## Fe10GaAl5 [C2]
r²SCAN results
remark: doubtful: the cell's symmetry or starting geometry may have kept it from a lower structure
density of states within about 0.4 eV of the Fermi energy: 0.534 states/eV per atom
spin polarisation in the vicinity of the Fermi level: -49.42 %
largest single-site spin moment (m_max): 2.712 μ_B

## Cs2GeBr6(111) surface [Fm-3m], slab thickness = 12.3 Å
PBEsol results
electron affinity: 5.01 eV

## Y2C2Se [P-1], Ta_Y, on 1 of 12 sublattice sites
PBEsol results
a-axis lattice constant: 3.897 angstrom
unit cell dimension b: 6.632 angstrom
cell length c: 7.079 angstrom
mean nearest-neighbor distance d_NN of the dopant site: 1.998 angstrom
ΔV/V (per-atom volumes): -2.780 %

## Au4Ag7Sb(100) surface [C2/m], slab thickness = 13.0 Å
LDA results
calculated energy gap: 0.00 eV

## MgScSe2 [R3m], S_Se (site 1 of 2), on 1 of 14 sublattice sites
BEEF-vdW results
remark: doubtful: it includes the strain energy of another functional's geometry
substitution energy E_sub: -0.47 eV

## Pt3Al2 [P63/mmc], (0001) surface, 13.0 Å film
PET-OMat-S (machine-learned potential) results
surface energy γ: 0.78 J/m^2

## Au4Cu4Ge(001) surface [I4/mmm], slab thickness = 5.7 Å
r²SCAN results
mean distance to the closest neighbouring atom: 2.615 angstrom
vertical distance between the film's topmost and bottommost nuclei: 3.836 angstrom
shortest interatomic distance: 2.486 angstrom

## Sr3Fe3Si2SbO14 [P321], Ni substituting for Fe, 1 in 6
PBEsol+DMFT results
remark: not the ground state
largest long-lived d-shell local moment in the paramagnetic state: 4.695 μ_B
largest equal-time local magnetic moment of any d shell: 4.723 μ_B